Computed values

Ta2Co (I4/mcm), -3% biaxial strain in the (001) plane, other dimensions held; PET-OMAD-S (machine-learned potential); lowest optical phonon at the zone centre (negative if imaginary) 113.1 cm⁻¹
WPtCd (P4/nmm), +1.5% biaxial strain in the (001) plane; MACE-MPA-0 (machine-learned potential) (remark: without LO-TO splitting); highest zone-center phonon frequency 149 cm-1
CaZn2GaSi (I-4m2); SevenNet-0 (machine-learned potential); elastic constant C44 9.71 GPa; Poisson's ratio (Hill average) 0.419; longitudinal speed of sound in a polycrystal 4.029 km/s; transverse speed of sound in a polycrystal 1.501 km/s; elastic Debye temperature 189.7 K
TiPt2Ge3 (Pm), on the lattice of HfPt2Ge3; r2SCAN+SOC; density of states within about 0.2 eV of the Fermi level 0.666 states/eV per atom